## CaMgY4O8 [Amm2]
r²SCAN results
crystal density: 4.761 g cm⁻³
mean NN distance: 2.222 angstrom
lattice constant a: 10.81 angstrom
unit-cell parameter b: 3.255 angstrom
cell length c: 10.87 angstrom
Ca–neighbour distance averaged over the 2 closest atoms: 2.285 angstrom

## AsNS₂F₆ [C2/m]
HSE06+D3(BJ) results
theoretical smallest direct gap: 3.439 eV

## In₂Bi₂Se₅ [P3̄m1], ε_biax = -1.5% in the (0001) plane
SevenNet-0+D3(BJ) (machine-learned potential) results
E_strain: 2.027 meV/atom
mean biaxial stress (tension positive): -0.829 GPa

## TaRu₅Si₄ [P4/mmm], under an applied pressure of 2 GPa
AM05+SOC results
DOS near E_F (about ±0.2 eV): 0.369 states/eV per atom

## ordered KInSi₀.₅Ge₁.₅O₆ [P1]
r2SCAN+D3(BJ) results
remark: doubtful
directionally averaged hole effective mass (harmonic mean): 4.462 m₀

## FePd₂Cu [P4/mmm], uniaxial [001] strain of +0.75%
rev-vdW-DF2 results
magnetic moment: 0.9 Bohr magnetons per atom

## MgPd₂ [Fd3̄m]
MACE-MPA-0 (machine-learned potential) results
v_L (polycrystal): 4.586 km s⁻¹
speed of sound (shear waves, polycrystal): 2.258 km s⁻¹
elastic Debye temperature θ_D: 291.9 K

## RbRhS₂ [R3̄m]
PBEsol results
second-order elastic constant C33: 91.81 GPa
second-order elastic constant C44: 37.86 GPa
Poisson's ratio (Voigt–Reuss–Hill average): 0.268
v_L (polycrystal): 4.902 km s⁻¹
speed of sound (shear waves, polycrystal): 2.761 km s⁻¹
elastic Debye temperature θ_D: 334.7 K

## RuSeF [P3m1], on the lattice of RuSF
r2SCAN+rVV10 results
magnetic moment: 0.3 Bohr magnetons per atom

## In3GaSeS3 [Pm], -2% biaxial strain in the (001) plane
HISS+SOC results
theoretical smallest direct gap: 3.004 eV

## silicon tetrachloride (SiCl₄) [C2/c], under an applied pressure of 3 GPa
PET-MAD-S 1.6+D3(BJ) (machine-learned potential) results
remark: without LO-TO splitting
highest Γ-point phonon frequency: 627 1/cm

## MoSi2-type Au₂Al, uniaxial [110] strain of +1.6%
OFR2 results
average volume per atom: 16 Å³ per atom

## ordered In₀.₂₅Ga₀.₅Al₀.₂₅As [R3m], in the unit cell of InGa₂AlP₄
PBEsol results
remark: doubtful
orientationally averaged electronic relative permittivity ε_r,∞: 11.50
static refractive index n(0) averaged over directions: 3.391

## TaTiCo [Ima2]
PBEsol results
average volume per atom: 15 Å³ per atom

## K4SeTe [R-3m]
PBEsol results
bulk modulus B: 16 GPa

## Ba₂PI [R3m]
PBEsol results
bulk modulus B: 28 GPa